Simulation summary

Calculations on the etch step (*Ge)2(*GeH)GeBr + HF(g) → (*Ge)2GeBrF + *GeH2 (HF breaking the Ge-Ge dimer bond) on dimerized Ge(100)-(2×1) with one terminal Ge-H bond per dimer atom (1.28 nm² surface cell) with r2SCAN+rVV10 yield a Ge-F distance at the transition state (a bond that the reaction forms) of 2.21 Å, a Ge-H distance at the transition state (a bond that the reaction forms) of 2.00 Å, a fluorine–hydrogen separation in the transition state for the bond that breaks of 1.02 Å and a scissile Ge–Ge bond length in the transition-state geometry of 3.31 Å.